Relaxed structures from a DFT study of interstitial Ni at the perfect basal screw dislocation in GaN (P63mc)

They can include metastable forms and reference structures, such as a clean host or a free molecule. Learned potentials proposed many of the starting structures, and made any amorphous part.

The defect in the perfect supercell (Ga288N288Ni, charge +1, net moment 1 μB), relaxed in r2SCAN:
577
Lattice="16.5425 -15.5511 0 16.5425 15.5511 0 0 0 12.7345" pbc="T T T"
N 14.705 -11.007 -0.001
Ga 12.863 -10.369 -0.001
N 12.868 -8.418 0
N 18.38 -8.41 -0.001
Ga 9.194 -7.784 0
Ga 14.703 -7.773 0
Ga 20.219 -7.771 -0.001
N 9.195 -5.829 0
N 14.706 -5.823 0
N 20.218 -5.822 0
N 25.731 -5.825 -0.001
Ga 7.359 -5.197 -0.001
Ga 12.869 -5.187 0
Ga 18.381 -5.183 0
Ga 23.893 -5.185 -0.001
N 7.359 -3.238 -0.001
N 12.869 -3.235 0
N 18.381 -3.232 0
N 23.892 -3.234 0
Ga 9.201 -2.602 -0.001
Ga 14.707 -2.595 0
Ga 20.218 -2.593 0
Ga 25.728 -2.597 -0.001
N 14.707 -0.643 0
N 20.218 -0.642 0
N 25.73 -0.644 -0.001
Ga 12.872 -0.005 0
Ga 18.381 -0.004 0
Ga 23.891 -0.005 -0.001
N 12.866 1.948 0
N 18.38 1.949 0
N 23.894 1.948 0
Ga 14.706 2.585 0
Ga 20.218 2.585 0
Ga 25.731 2.586 -0.001
N 9.191 4.543 -0.001
N 14.702 4.538 0
N 20.219 4.539 0
N 25.735 4.539 0
Ga 12.865 5.177 0
Ga 18.38 5.172 -0.001
Ga 23.896 5.173 -0.001
N 12.862 7.13 -0.001
N 23.899 7.127 -0.001
Ga 9.191 7.775 -0.001
Ga 4.773 0.119 1.542
N 15.621 -13.601 1.589
Ga 17.444 -12.935 1.585
N 11.949 -11.011 1.591
N 17.46 -10.997 1.59
Ga 15.617 -10.36 1.591
Ga 21.14 -10.359 1.592
N 10.112 -8.42 1.592
N 15.623 -8.412 1.592
N 21.137 -8.412 1.592
Ga 11.949 -7.779 1.592
Ga 17.461 -7.771 1.592
Ga 22.976 -7.773 1.592
N 6.444 -5.839 1.592
N 11.95 -5.827 1.592
N 17.462 -5.822 1.592
N 22.974 -5.823 1.591
Ga 10.114 -5.192 1.592
Ga 15.624 -5.184 1.592
Ga 21.137 -5.183 1.592
Ga 26.648 -5.188 1.591
N 4.612 -3.266 1.59
N 10.113 -3.237 1.593
N 15.625 -3.233 1.592
N 21.136 -3.232 1.592
N 26.648 -3.235 1.591
Ga 6.446 -2.613 1.592
Ga 11.953 -2.597 1.592
Ga 17.462 -2.594 1.592
Ga 22.974 -2.595 1.591
Ga 28.483 -2.599 1.59
N 0.869 -0.655 1.559
N 6.494 -0.649 1.587
N 11.954 -0.644 1.592
N 17.462 -0.642 1.592
N 22.974 -0.642 1.591
N 28.485 -0.645 1.59
Ga 10.122 -0.004 1.592
Ga 15.626 -0.004 1.592
Ga 21.136 -0.004 1.592
Ga 26.645 -0.006 1.591
Ga 32.115 0.004 1.578
N 10.11 1.948 1.592
N 15.623 1.948 1.592
N 21.137 1.949 1.592
N 26.651 1.947 1.591
N 4.617 2.007 1.588
Ga 6.474 2.631 1.592
Ga 11.951 2.587 1.592
Ga 17.461 2.585 1.592
Ga 22.975 2.585 1.591
Ga 28.485 2.588 1.591
N 11.946 4.539 1.592
N 17.46 4.539 1.592
N 22.977 4.538 1.591
N 6.441 4.564 1.592
Ga 10.111 5.182 1.592
Ga 15.621 5.174 1.592
Ga 21.139 5.173 1.592
Ga 26.652 5.178 1.591
N 10.107 7.133 1.592
N 15.619 7.128 1.591
N 21.14 7.129 1.592
Ga 11.945 7.769 1.591
Ga 17.457 7.756 1.591
Ga 22.982 7.758 1.592
N 11.944 9.723 1.591
N 17.455 9.713 1.589
Ga 15.609 10.339 1.59
Ga 21.148 10.326 1.589
N 15.6 12.297 1.589
Ga 17.428 12.884 1.582
Ni 2.823 -0.987 1.71
N 18.365 -13.543 3.199
Ga 14.696 -12.956 3.185
N 14.705 -11.007 3.183
N 20.219 -11.004 3.185
Ga 12.863 -10.369 3.183
Ga 18.38 -10.358 3.185
N 12.868 -8.418 3.184
N 18.381 -8.412 3.184
N 23.894 -8.411 3.185
Ga 9.194 -7.784 3.184
Ga 14.703 -7.773 3.183
Ga 20.219 -7.771 3.184
N 9.195 -5.829 3.185
N 14.706 -5.823 3.183
N 20.218 -5.822 3.184
N 25.731 -5.825 3.183
Ga 7.359 -5.198 3.186
Ga 12.868 -5.187 3.184
Ga 18.381 -5.183 3.184
Ga 23.893 -5.185 3.183
N 7.357 -3.238 3.186
N 12.869 -3.235 3.184
N 18.38 -3.232 3.184
N 23.892 -3.234 3.183
N 29.402 -3.237 3.183
Ga 3.707 -2.709 3.234
Ga 9.201 -2.601 3.186
Ga 14.707 -2.595 3.184
Ga 20.218 -2.593 3.183
Ga 25.729 -2.597 3.183
N 9.207 -0.646 3.187
N 14.707 -0.643 3.184
N 20.218 -0.642 3.183
N 25.73 -0.644 3.183
N 31.242 -0.645 3.182
Ga 7.385 0 3.202
Ga 12.872 -0.005 3.184
Ga 18.381 -0.004 3.183
Ga 23.891 -0.005 3.183
Ga 29.394 -0.005 3.182
N 12.866 1.948 3.184
N 18.38 1.949 3.183
N 23.895 1.948 3.183
N 29.408 1.948 3.183
N 7.356 1.952 3.185
Ga 3.684 2.605 3.197
Ga 9.202 2.591 3.187
Ga 14.705 2.585 3.184
Ga 20.218 2.585 3.183
Ga 25.731 2.585 3.183
N 9.191 4.542 3.184
N 14.702 4.538 3.184
N 20.219 4.539 3.184
N 25.735 4.538 3.183
Ga 7.359 5.194 3.189
Ga 12.865 5.177 3.184
Ga 18.38 5.173 3.184
Ga 23.897 5.173 3.184
N 12.862 7.13 3.184
N 18.379 7.129 3.184
N 23.899 7.126 3.184
Ga 9.191 7.775 3.184
Ga 14.7 7.762 3.185
Ga 20.22 7.756 3.185
N 14.698 9.717 3.186
N 20.221 9.716 3.188
Ga 18.373 10.326 3.188
Ga 12.86 10.358 3.184
N 18.371 12.285 3.194
Ga 14.693 12.947 3.186
N 3.738 -0.69 3.283
Ga 1.701 0.121 3.306
N 15.618 -13.599 4.777
Ga 17.44 -12.919 4.806
N 11.949 -11.011 4.775
N 17.457 -10.986 4.782
Ga 15.614 -10.357 4.777
Ga 21.14 -10.361 4.778
N 10.112 -8.42 4.776
N 15.622 -8.41 4.775
N 21.137 -8.414 4.776
Ga 11.949 -7.779 4.776
Ga 17.461 -7.772 4.776
Ga 22.975 -7.773 4.777
N 6.444 -5.84 4.778
N 11.951 -5.827 4.776
N 17.462 -5.822 4.775
N 22.974 -5.823 4.775
Ga 10.114 -5.192 4.777
Ga 15.624 -5.184 4.776
Ga 21.137 -5.183 4.775
Ga 26.648 -5.188 4.776
N 4.62 -3.273 4.813
N 10.114 -3.237 4.777
N 15.625 -3.233 4.776
N 21.136 -3.232 4.775
N 26.647 -3.236 4.775
Ga 6.451 -2.606 4.785
Ga 11.953 -2.598 4.777
Ga 17.462 -2.594 4.775
Ga 22.973 -2.595 4.775
Ga 28.482 -2.599 4.776
N 0.881 -0.649 4.818
N 6.454 -0.648 4.785
N 11.955 -0.645 4.777
N 17.462 -0.642 4.775
N 22.974 -0.643 4.774
N 28.485 -0.645 4.774
Ga 4.633 0.006 4.831
Ga 10.123 -0.005 4.781
Ga 15.626 -0.004 4.776
Ga 21.136 -0.004 4.775
Ga 26.644 -0.006 4.774
Ga 32.122 0 4.793
N 10.112 1.947 4.778
N 15.623 1.948 4.776
N 21.137 1.949 4.775
N 26.651 1.947 4.775
N 4.599 1.952 4.781
Ga 6.443 2.597 4.78
Ga 11.952 2.587 4.777
Ga 17.462 2.585 4.775
Ga 22.975 2.585 4.775
Ga 28.485 2.588 4.775
N 6.433 4.545 4.775
N 11.946 4.54 4.776
N 17.46 4.538 4.775
N 22.977 4.538 4.776
Ga 10.111 5.181 4.777
Ga 15.621 5.173 4.776
Ga 21.139 5.173 4.776
Ga 26.651 5.178 4.775
N 10.107 7.132 4.776
N 15.62 7.127 4.776
N 21.14 7.128 4.777
Ga 11.945 7.769 4.776
Ga 17.457 7.757 4.779
Ga 22.982 7.757 4.777
N 11.943 9.723 4.775
N 17.455 9.712 4.782
Ga 21.149 10.324 4.792
Ga 15.617 10.354 4.777
N 15.617 12.313 4.776
Ga 17.453 12.937 4.779
N 18.38 -13.599 6.368
Ga 14.693 -12.958 6.371
N 14.703 -11.008 6.368
N 20.217 -11.005 6.368
Ga 12.863 -10.369 6.368
Ga 18.382 -10.354 6.373
N 12.868 -8.418 6.367
N 18.381 -8.409 6.369
N 23.893 -8.417 6.367
Ga 9.194 -7.784 6.368
Ga 14.703 -7.774 6.368
Ga 20.219 -7.771 6.368
N 9.196 -5.83 6.369
N 14.706 -5.824 6.368
N 20.219 -5.822 6.367
N 25.729 -5.827 6.367
Ga 7.36 -5.196 6.371
Ga 12.869 -5.187 6.368
Ga 18.381 -5.183 6.367
Ga 23.892 -5.185 6.367
N 7.362 -3.24 6.374
N 12.869 -3.235 6.368
N 18.381 -3.232 6.367
N 23.891 -3.234 6.367
N 29.402 -3.238 6.367
Ga 3.677 -2.607 6.38
Ga 9.201 -2.601 6.371
Ga 14.707 -2.595 6.367
Ga 20.218 -2.594 6.367
Ga 25.728 -2.597 6.367
N 3.673 -0.648 6.381
N 9.201 -0.646 6.371
N 14.708 -0.643 6.368
N 20.218 -0.642 6.367
N 25.729 -0.644 6.365
N 31.227 -0.648 6.375
Ga 1.838 0 6.39
Ga 7.371 -0.005 6.378
Ga 12.873 -0.005 6.369
Ga 18.381 -0.004 6.367
Ga 23.89 -0.005 6.366
Ga 29.39 -0.005 6.37
N 7.354 1.948 6.369
N 12.867 1.948 6.368
N 18.38 1.948 6.367
N 23.894 1.948 6.367
N 29.404 1.948 6.367
Ga 3.676 2.598 6.373
Ga 9.196 2.589 6.369
Ga 14.706 2.586 6.368
Ga 20.218 2.584 6.367
Ga 25.73 2.586 6.366
N 9.189 4.54 6.367
N 14.703 4.539 6.368
N 20.219 4.538 6.367
N 25.735 4.539 6.367
Ga 7.354 5.184 6.369
Ga 12.866 5.178 6.368
Ga 18.38 5.171 6.368
Ga 23.896 5.174 6.368
N 12.863 7.131 6.367
N 18.379 7.125 6.369
N 23.899 7.127 6.37
Ga 9.189 7.772 6.367
Ga 14.701 7.766 6.367
Ga 20.217 7.756 6.371
N 14.699 9.721 6.367
N 20.216 9.711 6.375
Ga 12.86 10.358 6.367
Ga 18.379 10.351 6.368
N 18.381 12.312 6.366
Ga 14.694 12.947 6.369
N 15.621 -13.602 7.958
Ga 17.455 -12.955 7.96
N 11.947 -11.011 7.959
N 17.461 -11.006 7.959
Ga 15.621 -10.365 7.959
Ga 21.14 -10.364 7.959
N 10.112 -8.42 7.96
N 15.624 -8.415 7.959
N 21.137 -8.415 7.959
Ga 11.948 -7.78 7.959
Ga 17.46 -7.77 7.959
Ga 22.975 -7.775 7.959
N 6.436 -5.831 7.96
N 11.951 -5.827 7.96
N 17.462 -5.821 7.959
N 22.974 -5.825 7.959
Ga 10.115 -5.191 7.96
Ga 15.624 -5.183 7.959
Ga 21.137 -5.183 7.959
Ga 26.647 -5.189 7.958
N 4.599 -3.242 7.963
N 10.116 -3.238 7.961
N 15.625 -3.233 7.959
N 21.136 -3.232 7.959
N 26.646 -3.237 7.958
Ga 6.439 -2.604 7.961
Ga 11.954 -2.597 7.96
Ga 17.463 -2.594 7.959
Ga 22.973 -2.595 7.958
Ga 28.481 -2.6 7.958
N 0.908 -0.649 7.956
N 6.436 -0.647 7.961
N 11.953 -0.644 7.96
N 17.463 -0.642 7.959
N 22.974 -0.643 7.958
N 28.478 -0.646 7.958
Ga 4.603 -0.005 7.963
Ga 10.12 -0.005 7.962
Ga 15.627 -0.005 7.959
Ga 21.136 -0.005 7.958
Ga 26.641 -0.005 7.958
Ga 32.153 -0.004 7.957
N 4.595 1.948 7.96
N 10.111 1.948 7.96
N 15.624 1.948 7.959
N 21.137 1.948 7.959
N 26.648 1.948 7.958
Ga 6.437 2.591 7.96
Ga 11.95 2.587 7.959
Ga 17.462 2.584 7.959
Ga 22.975 2.585 7.959
Ga 28.482 2.589 7.958
N 6.432 4.541 7.959
N 11.946 4.54 7.959
N 17.46 4.537 7.959
N 22.977 4.537 7.959
Ga 10.11 5.18 7.959
Ga 15.623 5.175 7.959
Ga 21.139 5.172 7.96
Ga 26.651 5.178 7.959
N 10.106 7.132 7.959
N 15.621 7.13 7.958
N 21.14 7.126 7.96
Ga 11.944 7.769 7.958
Ga 17.459 7.763 7.959
Ga 22.978 7.764 7.96
N 11.942 9.722 7.958
N 17.458 9.72 7.958
Ga 15.619 10.355 7.958
Ga 21.141 10.352 7.961
N 15.62 12.312 7.957
Ga 17.455 12.945 7.957
N 18.379 -13.601 9.549
Ga 14.694 -12.959 9.546
N 14.703 -11.009 9.55
Ga 12.863 -10.369 9.55
Ga 18.381 -10.357 9.547
N 18.381 -8.411 9.55
Ga 14.704 -7.775 9.55
Ga 20.219 -7.771 9.55
N 29.402 -3.238 9.549
Ga 3.675 -2.607 9.546
Ga 25.727 -2.597 9.55
N 3.67 -0.648 9.543
N 25.727 -0.644 9.55
N 31.23 -0.647 9.541
Ga 1.834 -0.002 9.527
Ga 7.363 -0.006 9.548
Ga 29.392 -0.005 9.546
N 29.404 1.948 9.549
Ga 3.675 2.597 9.546
N 14.703 4.539 9.55
Ga 7.354 5.183 9.55
Ga 18.38 5.172 9.55
N 18.38 7.126 9.549
Ga 14.701 7.766 9.549
Ga 20.218 7.759 9.549
N 14.699 9.721 9.548
N 20.216 9.715 9.549
Ga 12.86 10.358 9.549
Ga 18.379 10.351 9.548
N 18.38 12.31 9.546
Ga 14.693 12.948 9.546
N 20.217 -11.006 9.551
N 12.868 -8.418 9.551
N 23.893 -8.417 9.55
Ga 9.193 -7.783 9.551
N 9.194 -5.829 9.551
N 14.707 -5.824 9.551
N 20.218 -5.822 9.55
N 25.729 -5.827 9.55
Ga 7.358 -5.195 9.551
Ga 12.869 -5.188 9.551
Ga 18.381 -5.182 9.551
Ga 23.892 -5.185 9.55
N 7.358 -3.239 9.552
N 12.87 -3.235 9.551
N 18.381 -3.232 9.551
N 23.891 -3.234 9.55
Ga 9.198 -2.6 9.551
Ga 14.708 -2.595 9.551
Ga 20.218 -2.593 9.551
N 9.195 -0.645 9.552
N 14.709 -0.643 9.551
N 20.219 -0.642 9.551
Ga 12.874 -0.005 9.55
Ga 18.381 -0.004 9.551
Ga 23.89 -0.005 9.55
N 7.353 1.947 9.552
N 12.868 1.948 9.55
N 18.38 1.948 9.551
N 23.893 1.948 9.551
Ga 9.194 2.589 9.55
Ga 14.706 2.586 9.55
Ga 20.218 2.584 9.551
Ga 25.729 2.586 9.55
N 9.189 4.54 9.551
N 20.218 4.538 9.551
N 25.734 4.539 9.551
Ga 12.866 5.177 9.55
Ga 23.895 5.175 9.55
N 12.863 7.131 9.55
N 23.898 7.129 9.55
Ga 9.189 7.772 9.55
N 15.619 -13.6 11.139
Ga 17.444 -12.93 11.118
N 11.948 -11.011 11.142
N 17.458 -10.993 11.138
Ga 15.616 -10.359 11.14
Ga 21.14 -10.359 11.139
N 10.112 -8.42 11.143
N 15.623 -8.412 11.142
N 21.137 -8.412 11.142
Ga 11.949 -7.78 11.142
Ga 17.46 -7.771 11.142
Ga 22.976 -7.772 11.141
N 6.439 -5.834 11.143
N 11.951 -5.827 11.143
N 17.462 -5.822 11.142
N 22.974 -5.823 11.142
Ga 10.114 -5.192 11.142
Ga 15.624 -5.184 11.143
Ga 21.137 -5.183 11.142
Ga 26.647 -5.189 11.141
N 4.607 -3.255 11.127
N 10.115 -3.238 11.142
N 15.625 -3.233 11.143
N 21.136 -3.232 11.143
N 26.646 -3.236 11.141
Ga 6.443 -2.605 11.141
Ga 11.954 -2.598 11.142
Ga 17.463 -2.594 11.143
Ga 22.973 -2.595 11.142
Ga 28.481 -2.6 11.139
N 0.888 -0.651 11.1
N 6.435 -0.646 11.144
N 11.956 -0.645 11.141
N 17.463 -0.642 11.143
N 22.974 -0.643 11.143
N 28.481 -0.646 11.138
Ga 4.609 0.004 11.103
Ga 10.125 -0.005 11.137
Ga 15.626 -0.004 11.143
Ga 21.136 -0.004 11.143
Ga 26.642 -0.005 11.14
Ga 32.133 -0.002 11.124
N 4.595 1.95 11.142
N 10.112 1.948 11.141
N 15.623 1.948 11.143
N 21.137 1.948 11.143
N 26.65 1.947 11.142
Ga 6.44 2.595 11.14
Ga 11.952 2.587 11.142
Ga 17.462 2.585 11.142
Ga 22.975 2.585 11.142
Ga 28.484 2.589 11.141
N 6.432 4.544 11.143
N 11.946 4.54 11.142
N 17.46 4.538 11.142
N 22.977 4.538 11.142
Ga 10.111 5.181 11.141
Ga 15.622 5.173 11.142
Ga 21.138 5.173 11.142
Ga 26.651 5.178 11.142
N 10.107 7.132 11.142
N 15.619 7.127 11.141
N 21.14 7.127 11.141
Ga 11.945 7.769 11.141
Ga 17.457 7.757 11.138
Ga 22.98 7.761 11.142
N 11.943 9.722 11.141
N 17.454 9.712 11.135
Ga 21.144 10.338 11.135
Ga 15.617 10.353 11.139
N 15.616 12.311 11.138
Ga 17.451 12.938 11.131
Ga 1.764 0.084 12.613
N 18.372 -13.561 12.72
Ga 14.695 -12.956 12.729
N 20.218 -10.997 12.733
Ga 18.378 -10.355 12.731
N 23.894 -8.411 12.733
N 29.401 -3.238 12.732
Ga 3.684 -2.667 12.705
N 3.671 -0.655 12.681
N 9.21 -0.647 12.73
N 31.231 -0.647 12.722
Ga 7.393 0 12.713
Ga 29.389 -0.005 12.728
N 29.406 1.948 12.733
N 7.357 1.952 12.733
Ga 3.678 2.615 12.72
Ga 9.202 2.592 12.732
Ga 7.358 5.193 12.729
N 18.379 7.127 12.732
Ga 14.7 7.762 12.732
Ga 20.219 7.755 12.732
N 14.698 9.717 12.73
N 20.219 9.713 12.73
Ga 18.374 10.329 12.725
Ga 12.859 10.358 12.732
N 18.369 12.286 12.716
Ga 14.69 12.946 12.726
